Calculated properties

α-quartz SiO2(0001) with 9.7 geminal silanols per nm², band of the O-H stretch of hydrogen-bonded OH bonded to Si (the higher in wavenumber of 2 such; 7 modes per cell), 1.4 nm² per periodic cell | rev-vdW-DF2 (remark: not checked against measurements) | infrared intensity (per cell, field normal to the surface): 1.1 km/mol